Computed values

crystal & space group & system & method & remark & defect formation energy [eV] \\
\hline
YSc3Al2N6 (yttrium scandium aluminum nitride) & C2/m, no. 12 & V_N^{×} (next to 2 Al and 4 Sc), pure-element reservoirs, 36-atom supercell & r²SCAN+rVV10 & - & 4.03 \\
Cu-Ga-Al compound CuGaAl & P4/nmm, no. 129 & V_Ga^{×}, pure-element reservoirs, 24-atom supercell & LDA & doubtful: it includes the strain energy of another functional's geometry & 1.74 \\